Simulation summary

Compound  Symmetry  Case  Functional  Remark  Result
HfZrO4  Pc  W on Hf's site next to interstitial H, net spin 1 μB at charge 0 and 2 μB at charge -1, in a metastable form at charge 0  DFT-HSE06  such energies were too low in their lab check  vertical luminescence energy for conduction-band electron capture, initial defect charge 0 0.58 eV; vertical optical ionization energy, electron to the conduction band, initial charge state -1 2.77 eV
4H-silicon carbide  P63mc, hexagonal  O–vacancy complex (O_C–V_C), C(h) and C(k) sites, total magnetization 1 μ_B (q = +3) and 0 μ_B (q = +2)  DFT-r2SCAN  one charge is never the lowest (negative U); the pair isn't bound at some charges; one charge would lose its carrier to a band; such energies were too low in their lab check  vertical luminescence energy for conduction-band electron capture, initial defect charge +3 2.12 eV; vertical optical ionization energy, hole to the valence band, initial charge state +3 0.49 eV
monoclinic zirconium dioxide  P21/c, monoclinic  Se replacing O (Se_O), 3-fold Zr-coordinated O site, mean distance 2.09 Å, total magnetic moment 0 μB for q = +2 and 1 μB for q = +1, metastable configuration for q = +2  DD-r²SCAN  it has rearranged away from the named sites; one charge is never the lowest (negative U); the host also self-traps holes; such values missed their lab check  vertical emission energy for radiative hole capture at charge state +1 0.93 eV; vertical optical ionization energy, hole to the valence band, initial charge state +2 4.99 eV
sapphire (aluminum oxide)  -  Be replacing Al (Be_Al), M_tot = 3 μ_B at q = +2, M_tot = 2 μ_B at q = +1  DD-r²SCAN  the spin is unsure; such values missed their lab check  vertical luminescence energy for conduction-band electron capture, initial defect charge +2 7.18 eV; vertical optical ionization energy, hole to the valence band, initial charge state +2 2.97 eV
ferroelectric orthorhombic hafnia  -  Mg replacing Hf (Mg_Hf), spin-polarized, total moment 1 μB at charge state +1 and 0 μB at charge state 0, not the lowest-energy structure but a metastable one at charge state 0  DFT-HSE06  the same atoms are lower as another defect; such energies were too low in their lab check  vertical luminescence energy for conduction-band electron capture, initial defect charge +1 3.76 eV; vertical optical ionization energy, hole to the valence band, initial charge state +1 2.33 eV
silicon  -  N–Pt complex (N_Si–Pt_Si), M_tot = 0 μ_B at q = +1, M_tot = 1 μ_B at q = 0  DD-r²SCAN  one charge is never the lowest (negative U); such values missed their lab check  vertical luminescence energy for conduction-band electron capture, initial defect charge +1 0.52 eV; vertical optical ionization energy, electron to the conduction band, initial charge state 0 0.76 eV; vertical emission energy for radiative hole capture at charge state 0 0.39 eV; vertical optical ionization energy, hole to the valence band, initial charge state +1 0.62 eV
hexagonal lanthana  P-3m1, trigonal  Co replacing La (Co_La), M_tot = 4 μ_B at q = 0, M_tot = 3 μ_B at q = -1  DFT-r2SCAN  such energies were too low in their lab check  vertical luminescence energy for conduction-band electron capture, initial defect charge 0 1.38 eV; vertical optical ionization energy, electron to the conduction band, initial charge state -1 3.52 eV
beta-Si3N4  P63/m  C on Si's site next to Ti on Si's site, net spin 0 μB at charge -2 and 1 μB at charge -3, in a metastable form at charge -2  HISS  it has rearranged away from the named sites; such values missed their lab check  vertical luminescence energy for conduction-band electron capture, initial defect charge -2 1.22 eV; vertical optical ionization energy, electron to the conduction band, initial charge state -3 2.78 eV; vertical emission energy for radiative hole capture at charge state -3 3.84 eV; vertical optical ionization energy, hole to the valence band, initial charge state -2 5.40 eV
germanium  -  As–vacancy pair (E center) (As_Ge–V_Ge), M_tot = 1 μ_B at q = 0, M_tot = 0 μ_B at q = -1  DFT-HSE06  the spin is unsure; depends on the cell's size; such energies were too low in their lab check  vertical luminescence energy for conduction-band electron capture, initial defect charge 0 0.50 eV; vertical optical ionization energy, electron to the conduction band, initial charge state -1 0.71 eV; vertical emission energy for radiative hole capture at charge state -1 0.08 eV; vertical optical ionization energy, hole to the valence band, initial charge state 0 0.29 eV
monoclinic gallium(III) oxide  -  C–H complex (C_O–H_i), 3-fold Ga-coordinated O site, mean distance 1.91 Å, total magnetic moment 1 μB for q = +2 and 0 μB for q = +1, metastable configuration for q = +1  DFT-HSE06  it has rearranged away from the named sites; one charge is never the lowest (negative U); the host also self-traps holes; such energies were too low in their lab check  vertical emission energy for radiative hole capture at charge state +1 0.46 eV; vertical optical ionization energy, hole to the valence band, initial charge state +2 3.89 eV
cubic yttria  -  F replacing O (F_O), spin-polarized, total moment 1 μB at charge state 0 and 0 μB at charge state -1, not the lowest-energy structure but a metastable one at charge state 0  DD-r²SCAN  it has rearranged away from the named sites; such values missed their lab check  vertical luminescence energy for conduction-band electron capture, initial defect charge 0 0.52 eV; vertical optical ionization energy, electron to the conduction band, initial charge state -1 2.21 eV
aluminum nitride  -  O interstitial (O_i), M_tot = 1 μ_B at q = +1, M_tot = 0 μ_B at q = 0  DD-r²SCAN  the same atoms are lower as another defect; such values missed their lab check  vertical luminescence energy for conduction-band electron capture, initial defect charge +1 3.65 eV; vertical optical ionization energy, electron to the conduction band, initial charge state 0 6.59 eV; vertical emission energy for radiative hole capture at charge state 0 0.05 eV; vertical optical ionization energy, hole to the valence band, initial charge state +1 2.99 eV
rutile titania  -  Ru replacing Ti (Ru_Ti), M_tot = 2 μ_B at q = 0, M_tot = 1 μ_B at q = -1  HISS  depends on the cell's size; such values missed their lab check  vertical luminescence energy for conduction-band electron capture, initial defect charge 0 0.78 eV; vertical optical ionization energy, electron to the conduction band, initial charge state -1 2.41 eV
gallium(III) nitride  -  Al–P complex (Al_Ga–P_N), M_tot = 1 μ_B at q = +1, M_tot = 0 μ_B at q = 0  DFT-r2SCAN  the pair isn't bound at some charges; one charge would lose its carrier to a band; depends on the cell's size; such energies were too low in their lab check  vertical luminescence energy for conduction-band electron capture, initial defect charge +1 2.20 eV; vertical optical ionization energy, hole to the valence band, initial charge state +1 0.17 eV
monoclinic IGZO  P2/m, monoclinic  Mg–Zn complex (Mg_Zn–Zn_Ga), cation-ordered structure, total magnetic moment 1 μB for q = 0 and 0 μB for q = -1  DFT-HSE06  such energies were too low in their lab check  vertical luminescence energy for conduction-band electron capture, initial defect charge 0 1.31 eV; vertical optical ionization energy, hole to the valence band, initial charge state 0 1.71 eV
zinc(II) selenide  -  Zn vacancy (V_Zn), M_tot = 1 μ_B at q = -1, M_tot = 0 μ_B at q = -2  DFT-r2SCAN  such energies were too low in their lab check  vertical luminescence energy for conduction-band electron capture, initial defect charge -1 1.29 eV; vertical optical ionization energy, electron to the conduction band, initial charge state -2 1.51 eV; vertical emission energy for radiative hole capture at charge state -2 0.37 eV; vertical optical ionization energy, hole to the valence band, initial charge state -1 0.58 eV